{"formula": "Sb3SBr7", "sg": "Cm", "xc": "r²SCAN+rVV10", "enthalpy of formation [eV atom⁻¹]": -0.6}
{"formula": "Sr2MnReO6 double perovskite", "xc": "r²SCAN+U", "enthalpy of formation [eV atom⁻¹]": -2.6}
{"formula": "C8H3ClN3OS4", "sg": "Pna21", "xc": "r²SCAN+rVV10", "enthalpy of formation [eV atom⁻¹]": 0.1}
{"formula": "Cs2AgBr3", "sg": "Pnma", "xc": "r²SCAN+rVV10", "enthalpy of formation [eV atom⁻¹]": -1.5}
{"formula": "CaAg8", "sg": "I4/mmm", "xc": "DFT-r2SCAN", "enthalpy of formation [eV atom⁻¹]": -0.1}
{"formula": "Rb4BaU3O12", "sg": "Im-3m", "xc": "DFT-r2SCAN", "enthalpy of formation [eV atom⁻¹]": -3.0}
{"formula": "Mg2WCo5B2", "sg": "P4/mbm", "xc": "DFT-r2SCAN", "enthalpy of formation [eV atom⁻¹]": -0.1}
{"formula": "BaIn2Sb2", "sg": "P63/mmc", "xc": "r²SCAN+rVV10", "enthalpy of formation [eV atom⁻¹]": -0.7}
{"formula": "Cs2PaNpSe6", "sg": "Fm-3m", "xc": "r²SCAN+rVV10", "enthalpy of formation [eV atom⁻¹]": -1.5}
{"formula": "Mg4Ag2Ga3", "sg": "C2/m", "xc": "DFT-r2SCAN", "enthalpy of formation [eV atom⁻¹]": -0.1}
{"formula": "Ni7Cu4Zn", "sg": "P-1", "xc": "DFT-r2SCAN", "enthalpy of formation [eV atom⁻¹]": 0.0}
{"formula": "C3H6BiI2NS2", "sg": "C2/c", "xc": "r²SCAN+rVV10", "enthalpy of formation [eV atom⁻¹]": -0.2}
{"formula": "MnAlBr6", "sg": "C2/m", "xc": "r²SCAN+U+rVV10", "enthalpy of formation [eV atom⁻¹]": -1.0}
{"formula": "FeCoAl", "sg": "P3m1", "xc": "DFT-r2SCAN", "enthalpy of formation [eV atom⁻¹]": -0.3}
{"formula": "NiSO4", "sg": "P2_1/m", "measured": "NiSO4 (orthorhombic, Cmcm): formation enthalpy = -873 kJ/mol (298 K)", "xc": "r²SCAN+U+rVV10", "enthalpy of formation [eV atom⁻¹]": -1.4}
{"formula": "scottyite (BaCu2Si2O7)", "xc": "DFT-r2SCAN", "enthalpy of formation [eV atom⁻¹]": -2.4}
{"formula": "C14H17NO3S", "sg": "P2_1", "xc": "r²SCAN+rVV10", "enthalpy of formation [eV atom⁻¹]": -0.2}
{"formula": "Na2TlCdF8", "sg": "Pmmm", "xc": "DFT-r2SCAN", "enthalpy of formation [eV atom⁻¹]": -2.3}
{"formula": "NaInGe", "sg": "F-43m", "xc": "DFT-r2SCAN", "enthalpy of formation [eV atom⁻¹]": -0.2}
{"formula": "K2Ni2US4", "sg": "C2/m", "xc": "DFT-r2SCAN", "enthalpy of formation [eV atom⁻¹]": -1.3}
{"formula": "CaZnAs", "sg": "C2/m", "xc": "DFT-r2SCAN", "enthalpy of formation [eV atom⁻¹]": -0.9}
{"formula": "Ba2In17", "sg": "R-3m", "xc": "DFT-r2SCAN", "enthalpy of formation [eV atom⁻¹]": -0.2}
{"formula": "Rh6Zn5Si", "sg": "Immm", "xc": "DFT-r2SCAN", "enthalpy of formation [eV atom⁻¹]": -0.6}
{"formula": "Sr2NiRh3Ga4", "sg": "P-4m2", "xc": "DFT-r2SCAN", "enthalpy of formation [eV atom⁻¹]": -0.6}